Simulation summary

Calculations on HfCrCu6 (P4/mmm) (1 + 1 superlattice) with vdW-DF-cx (remark: doubtful: it includes the strain energy of another functional's geometry) yield a formation energy per atom of 0.2 eV per atom.